DFT results

Within r²SCAN+rVV10, BaCaRh2Ge2 (P4mm) is found to have a mean interband ε2 from 800 to 2500 nm of 22.
orthorhombic LaBO3 (Pnma) was studied in r²SCAN, where its nearest neighbours (B–O) equals 1.37 Å and its nearest neighbours (La–O) equals 2.45 Å.
Within r²SCAN, hexagonal barium niobium sulfide (BaNb3S6) (P6_3/mcm) is found to have a resistivity times mean free path along worst axis of 927 ×10⁻¹⁶ Ω m².
hexagonal HfRuGa intermetallic (P-62m) was studied in r²SCAN, where its reflectance (450 nm) equals 50 %, its reflectance (550 nm) equals 43 %, its reflectance (633 nm) equals 43 % and its reflectance (650 nm) equals 44 %.
tetragonal Mg3NiAu4 intermetallic (P4/mmm) was studied in r²SCAN, where its unscreened plasma energy of free electrons equals 6.56 eV, its plasmonic quality −ε1/ε2 at 633 nm equals 0.92, its sunlight absorbed by an opaque piece equals 22 %, its daylight through a 10 nm film equals 20 %, its width of hyperbolic range equals 0.00 eV and its mean interband ε2 from 800 to 2500 nm equals 46.
Within r²SCAN, tetragonal scandium titanium indium carbide (Sc2TiInC) (P4/mmm) is found to have an electrons per atom (filled shells, Sc 3d) of 1.8, a band centre from the Fermi level (filled shells, Sc 3d) of -2.17 eV, an electrons per atom (filled shells, Ti 3d) of 2.7, a band centre from the Fermi level (filled shells, Ti 3d) of -1.85 eV, an electrons per atom (filled shells, In 5s) of 1.2 and a band centre from the Fermi level (filled shells, In 5s) of -6.10 eV.
Within r²SCAN, La2Pd3Si3 (Pmmn) is found to have a nearest neighbours (Si–Si) of 2.41 Å, a nearest neighbours (Pd–Si) of 2.45 Å, a nearest neighbours (La–Pd) of 3.24 Å and a nearest neighbours (La–Si) of 3.24 Å.
Within r²SCAN+U, orthorhombic copper platinum oxide (CuPt3O6) (Cmmm) is found to have a resistivity times mean free path along worst axis of 128 ×10⁻¹⁶ Ω m² and a spin polarisation of current of -25 %.
orthorhombic tantalum tungsten molybdenum boride (TaW2MoB4) (Pmm2) was studied in r²SCAN, where its calculated band gap with spin-orbit coupling equals 0.00 eV.
monoclinic ZnY4PSe2 (P2/m) was studied in r²SCAN, where its elastic constant (C44) equals 57.1 GPa, its elastic constant (C55) equals 55.1 GPa, its elastic constant (C66) equals 31.8 GPa, its elastic constant (C15) equals -20.7 GPa, its elastic constant (C25) equals 23.7 GPa and its elastic constant (C35) equals -1.1 GPa.
Within r²SCAN, monoclinic VSiP (C2/m) is found to have a colour CIELAB (L*) of 78, a colour CIELAB (a*) of 2, a colour CIELAB (b*) of -1 and a colour CIELAB (C*) of 3.
Within r²SCAN+rVV10, triclinic rubidium americium iodide (RbAmI6) (P-1) is found to have a nearest neighbours (I–I) of 2.92 Å, a nearest neighbours (Am–I) of 3.03 Å and a nearest neighbours (Rb–I) of 3.68 Å.
rhombohedral ScCoNi2Ga4 intermetallic (R-3m) was studied in r²SCAN, where its interband ε2 (0.5 eV) equals 67, its interband ε2 (0.75 eV) equals 45, its interband ε2 (1 eV) equals 30, its interband ε2 (1.25 eV) equals 24, its interband ε2 (1.5 eV) equals 20 and its interband ε2 (2 eV) equals 14.
monoclinic cesium rubidium holmium chloride (Cs2RbHoCl6) (P2_1/c) was studied in HSE (remark: 4f levels left out), where its calculated least direct gap equals 6.85 eV.
cubic strontium iron americium oxide (Sr2FeAmO6) (Fm-3m) was studied in r²SCAN+U, where its mean Bader charge (Sr) equals 1.65 e, its mean Bader charge (Fe) equals 1.96 e, its mean Bader charge (Am) equals 2.34 e and its mean Bader charge (O) equals -1.26 e.
rhombohedral potassium yttrium bismuth oxide (K4Y3BiO8) (R-3m) was studied in r²SCAN, where its electron density of states mass equals 1.5 m_e, its effective density of conduction states at 300 K equals 4.5e+19 per cm³, its distance to the next conduction band equals 0.70 eV, its hole mass equals 1.8 m_e, its hole density of states mass equals 7.6 m_e and its effective density of valence states at 300 K equals 5.3e+20 per cm³.